{"formula": "orthorhombic (Pca2_1) ZrO2(111) ferroelectric capacitor with Ru(0001) electrodes at zero bias", "case": "6 cation planes thick, hcp Ru strained to fit the film, abrupt single-domain model, polarization counted from cubic fluorite, polarized from bottom to top, with one O vacancy just under cation plane 3 from the bottom (by its place in the cubic fluorite), on a site that is threefold in the bulk, one per 46 Å², neutral cell", "xc": "PBEsol with a finer k-mesh on r2SCAN+rVV10 geometries", "remark": "not checked against measurements; includes a change in the film far from the defect", "E_f(vacancy) (vs. O2 at 0 K, uncorrected) [eV]": 5.75}
{"formula": "the reaction Mo((CH3)3CN)2(N(CH3)2)2* → Mo((CH3)3CN)2(CH3NCH2)(N(CH3)2)* + H* on Si-terminated Mo3Si(110)", "xc": "harmonic transition-state theory on r2SCAN+rVV10//rev-vdW-DF2", "remark": "the same calculation in rev-vdW-DF2 missed its lab check on barriers", "log10 k_f(200 °C) in s⁻¹": 3.0, "log10 k_f(300 °C) in s⁻¹": 4.7, "log10 k_f(400 °C) in s⁻¹": 6.0}
{"formula": "half-cell reaction [TiF3(OH)2]⁻(aq) + H2O + H⁺(aq) + e⁻ ⇌ [TiF3(OH)(H2O)2]⁻(aq) in water", "xc": "r2SCAN-D4/SMD//B3LYP-D4 with no outer waters", "remark": "the same calculation in ωB97M-V/SMD missed its lab check; the method's mean absolute error on like measurements is 0.26 V", "standard potential E° vs. SHE [V]": -1.07}
{"formula": "reaction AlCl3* → AlCl2* + Cl* on Al-terminated γ-TiAl(110) precovered with 8.8 Cl per nm²", "case": "1.37 nm² cell", "xc": "harmonic transition-state theory on rev-vdW-DF2", "remark": "this method missed its lab check on clean surfaces' barriers; the surface itself rearranges; the layer rearranges into a higher form than its reference, and a lower one may exist; an adsorbed state may be short-lived; the layer has a lower arrangement that the search missed; the search may have missed a lower arrangement of the layer; may include a further rebuilding of the surface; the layer is metastable; only an estimate, as no saddle converged; may be too fast, as any rise to the separated fragments isn't counted", "log10 k_f(200 °C) in s⁻¹": 0.1, "log10 k_f(300 °C) in s⁻¹": 2.3, "log10 k_f(400 °C) in s⁻¹": 3.9}
{"formula": "V_O + N near the interface of m-HfO2(001) on amorphous SiO2", "case": "1.5 Å into the monoclinic HfO2 from interface 1", "xc": "r²SCAN", "remark": "one site in one model; not checked against measurements", "E_b(N) at constant q = 0 (vs. free N atom, E_b > 0 means bound) [eV]": 6.66, "E_b(N) at constant q = -1 (vs. free N atom, E_b > 0 means bound) [eV]": 9.83, "binding energy (positive if bound) relative to a free N atom (Fermi level at the CBM of monoclinic HfO2) [eV]": 9.80}
{"formula": "SiO2(101) (α-cristobalite, 4.9 single silanols/nm²)", "case": "band of the bend of OH bonded to Hf (one mode per cell) at the reacting site after the step O-HfCl(OH)2* + H2O → O-Hf(OH)3* + HCl (earlier: HfCl4 binds at O-H and loses Cl as HCl, then H2O replaces the grafted group's Cl with OH, releasing HCl (twice)), 1.6 nm² cell", "xc": "PBEsol", "remark": "such values missed their lab check in r2SCAN+rVV10; the product may have lower forms; less sure, as it couples to atoms that were held", "harmonic vibrational frequency [cm⁻¹]": 748}
{"formula": "a free-standing (010) film of 10 cation layers cut from β (C2/m) Ga2O3", "case": "indexed on a 12.2 × 3.0 × 5.8 Å cell, with 2 H2O taken up on each face per 69 Å² cell", "xc": "r2SCAN+rVV10", "remark": "not checked against measurements; sensitive to the arrangement of H", "average net cation charge from Bader analysis in cation layer 7, counted from the termination with the higher vacuum level [e]": 1.96, "average net cation charge from Bader analysis in cation layer 8, counted from the termination with the higher vacuum level [e]": 1.95, "average net cation charge from Bader analysis in cation layer 9, counted from the termination with the higher vacuum level [e]": 1.95, "average net cation charge from Bader analysis in cation layer 10, counted from the termination with the higher vacuum level [e]": 1.89}
{"formula": "polar orthorhombic (Pca21) Hf0.5Zr0.5O2 with Mg on 3.12% of the cation sites and Ta on 6.25% of the cation sites", "case": "stress-free, one quasi-random Zr15Hf14Ta2MgO64 cell, uniform polarization reversal with the polar and spacer layers swapping roles", "xc": "r2SCAN+rVV10", "remark": "not checked against measurements; another path to the same state is lower", "activation barrier for ferroelectric switching [meV per formula unit]": 85.2}
{"formula": "a-GaZnO (Ga:Zn = 1:1)", "case": "O atom (bonded to 1 Ga and 3 Zn; 3.03 Å from the defect) at an O vacancy holding two H (charge +2; as one H on metal and a hydroxyl; the missing O was bonded to 2 Ga and 1 Zn; nearest metals Ga at 1.9 Å, Ga at 1.9 Å, Ga at 3.5 Å, Zn at 3.8 Å and Ga at 3.8 Å)", "xc": "r²SCAN", "remark": "not checked against measurements; a learned potential made the glass; includes a lasting rearrangement of the glass; without the cell's charged background, about 0.2 eV higher per unit of positive charge; with the core hole its sign may differ", "initial-state contribution to the O 1s binding energy shift from the average over O atoms in the defect-free film [eV]": 0.73, "defect-induced initial-state shift in the O 1s binding energy of the same atom [eV]": 0.18}
{"formula": "reaction ZrCpCl3* + SiI3* → ZrCpCl2* + SiClI3* on Si-terminated ZrSi2(021) (axes c < a < b)", "xc": "harmonic transition-state theory on RPBE//rev-vdW-DF2", "remark": "the saddle has no imaginary mode on a rigid slab; close to its periodic image, so may depend on the cell's size; a lower path, on which other bonds change too, may exist", "log₁₀(k_1/s⁻¹), forward step, per site with θ = 1 for each adsorbed reactant, T = 200 °C": -2.1, "log₁₀(k_1/s⁻¹), forward step, per site with θ = 1 for each adsorbed reactant, T = 300 °C": 0.4, "log₁₀(k_1/s⁻¹), forward step, per site with θ = 1 for each adsorbed reactant, T = 400 °C": 2.0, "log10 of the reverse rate coefficient in s⁻¹ per surface site at 300 °C, for unit coverages of the reacting species": 6.1}
{"formula": "ZrN (zirconium nitride)", "sg": "Fm-3m, No. 225", "case": "palladium substitutional on zirconium (Pd_Zr)", "xc": "RPBE on r2SCAN geometries", "remark": "not checked against measurements", "dissolution energy of Pd with elemental bulk Pd and Zr as reference states [eV]": 4.16}
{"formula": "MgF2", "sg": "P42/mnm", "case": "rutile-type structure, in shear on (010) along [001], other stresses relaxed", "xc": "r²SCAN", "strain along the plane normal under 21% shear [%]": 1.8, "strain along the plane normal under 24.5% shear [%]": 2.1, "strain along the plane normal under 28% shear [%]": 2.6, "strain along the plane normal under 31.5% shear [%]": 2.9, "strain along the plane normal under 35% shear [%]": 3.3, "strain along the plane normal under 37.1% shear [%]": 3.8}
{"formula": "HF-mediated Si–N bond cleavage in the Si(NH2)2(OH)-NHSiH3 cluster model of SiN_x in water", "case": "4 further explicit waters, etchant at 1 mol/L, associative path", "xc": "ωB97M-V/SMD//B3LYP-D4", "remark": "this method missed its lab check; probably overstates the barrier, as another protonated group would leave first; ωB97M-V's Si-N barriers are far below those from measured etch rates", "gas-phase electronic energy component of the Gibbs free energy of activation at 25 °C [kJ/mol]": 64.4, "implicit-solvent correction to the activation free energy at 25 °C [kJ/mol]": 6.0, "zero-point energy contribution to the Gibbs free energy of activation at 25 °C [kJ/mol]": -15.0, "thermal enthalpy contribution to ΔG‡ at 25 °C [kJ/mol]": -1.5, "entropic contribution (−TΔS‡) to the Gibbs free energy of activation at 25 °C [kJ/mol]": 3.1}
{"formula": "hydrogenated amorphous Si network (H12Si108) in which 10% of the atoms are H", "case": "reaction Si-Si + CH3OH → Si-OCH3 + H-Si of one molecule with one Si-Si bond, at one 2.38 Å bond picked as typical, with the attacked Si bonded to 4 Si, and the leaving Si to 4 Si at angles of 96°, 110° and 131° to the bond", "xc": "PBE0-D3(BJ) on r2SCAN+rVV10 geometries", "remark": "not checked against measurements; a learned potential made the glass; some cells of the glass have a lower form", "E(pre-reaction complex) − E(empty glass) − E(free molecule) [eV]": -0.17}
{"formula": "ZrB2 (zirconium diboride)", "sg": "P6/mmm, No. 191", "case": "antimony in an interstitial position (Sb_i)", "xc": "PBEsol on r2SCAN geometries", "remark": "not checked against measurements; may not be converged with the cell's size; it pushes an atom of B off its site", "solution energy of Sb relative to bulk Sb [eV]": 12.60}
{"formula": "reaction Sc(N(CH3)2)3(g) + 3/2 [AlI3]2(g) + 3 H2(g) → Al3Sc(s) + 3 HCN(g) + 3 CH4(g) + 9 HI(g)", "xc": "CCSD(T) with measured sublimation enthalpies and rev-vdW-DF2's formation energy of the solid", "heat of reaction at 298 K (ΔH) [eV]": 11.66}
{"formula": "cubic yttrium oxide", "case": "zirconium–zirconium complex (Zr_Y–Zr_Y), charge -1, spin 1/2, on the Y site with 6 O at a mean 2.28 Å and the Y site with 6 O at a mean 2.28 Å, about C1 symmetry, nucleus: Zr with 6 O at 2.10 to 2.81 Å, part of the defect, 3.49 Å from the atom with the most spin", "xc": "DD-PBE0 on HSE06 geometries", "remark": "hardly checked against measurements for such a metal; the orbital term is left out, and may be large; the isotropic part lacks core polarization", "⁹¹Zr dipolar hyperfine term T (A∥ = a_iso + 2T) [MHz]": 0.34}
{"formula": "amorphous In-Ga-Zn oxide (In:Ga:Zn = 5:1:6)", "case": "O atom (bonded to 1 In, 1 Ga and 1 Zn; 2.98 Å from the defect) at an O vacancy with one H 2.7 Å away (charge -1; as H on metal; the missing O was bonded to 2 In and 2 Zn; the metals nearest to the vacant site are In at 1.7 Å, Zn at 1.9 Å, In at 2.0 Å, Zn at 2.7 Å and Ga at 3.6 Å)", "xc": "r²SCAN", "remark": "such values missed their lab check; a learned potential made the glass; it may ionize in a larger cell; metals trap two of the electrons, and in HSE06 such forms are almost never as stable as charge +1", "electric quadrupole coupling constant C_Q of the O-17 nucleus [MHz]": 4.41, "quadrupolar asymmetry parameter η_Q": 0.24}
{"formula": "NiAl (nickel monoaluminide)", "sg": "Pm-3m, No. 221", "case": "germanium atoms randomly occupying aluminum lattice sites, 11.8 per 100 lattice sites, or 24% of the Al sites", "xc": "r2SCAN on PBEsol geometries", "electronic density of states at the Fermi energy, N(E_F) [states/(eV atom)]": 0.34}
{"formula": "In in place of one N atom 4.8 Å below the N-terminated ε-TaN(10-11) surface", "xc": "RPBE on rescaled rev-vdW-DF2 geometries", "remark": "the same calculation in rev-vdW-DF2 missed its lab check on pure metals; metastable, as a structure with a displaced host atom lies over 1 eV lower", "E_subst(In_N), chemical potentials μ_In = μ(InH3, gas) − 3/2 μ(H2) and μ_N = μ(NH3, gas) − 3/2 μ(H2) [eV]": 8.41}
{"formula": "6-atom Re cluster on clean beta-phase Si3N4(0001)", "case": "lowest form found, unreacted with the surface", "xc": "HSE06+D3(BJ)//r2SCAN+rVV10", "remark": "the same calculation in r2SCAN+rVV10 missed its lab check; the surface is metastable, as it has a lower form", "energy released per atom when isolated adatoms aggregate into the cluster (positive if exothermic) [eV]": 0.08, "E_bind per atom, free-atom reference (positive = stable) [eV]": 5.77}
{"formula": "alpha-alumina", "case": "yttrium–zirconium complex (Y_Al–Zr_Al), charge 0, spin 1/2, about C3 symmetry, nucleus: Zr with 6 O at 2.05 to 2.16 Å, part of the defect and with the most spin", "xc": "PBEsol on HSE06 geometries", "remark": "hardly checked against measurements for such a metal; much of the isotropic part may be the PAW potential's error; the isotropic part is numerically unsure by about 3 MHz; the orbital term is left out, and may be large; the isotropic part lacks core polarization", "⁹¹Zr isotropic hyperfine coupling constant [MHz]": 27.9}
{"formula": "non-defective In-O bond near the Al2O3-on-In0.5Ga0.5As(001) interface (cation-terminated)", "case": "0.5 Å into the amorphous Al2O3 from interface 1, the upper cation-terminated (001) face of In0.5Ga0.5As against Al2O3, total charge 0, reaction: In-O + H2O → In-OH + H-O", "xc": "r²SCAN", "remark": "one path at one site in one model; not checked against measurements", "E_a (forward) [eV]": 0.47}
{"formula": "hydroxylated monoclinic HfO2(-111), with 2.3 terminal OH, 2.3 bridging OH and 2.3 H2O per nm²", "case": "C atom (in C4F5; bonded to C and F, and to O of the surface) of reacted hexafluorobutadiene (split into F (on Hf) and C4F5 (on O)), coverage 0.76 per nm²", "xc": "r2SCAN ΔSCF on r2SCAN+rVV10 geometries", "remark": "not checked against measurements; other products may be lower", "C 1s XPS chemical shift referenced to the C atom bonded to C and 2 F in the free C4F6 molecule [eV]": -2.90, "C 1s chemical shift in the initial-state approximation, referenced to carbon bonded to 2 F and one C in the free C4F6 molecule [eV]": -1.65, "C 1s final-state shift vs. C with 2 F and one C as nearest neighbors in C4F6 vapor [eV]": -1.25}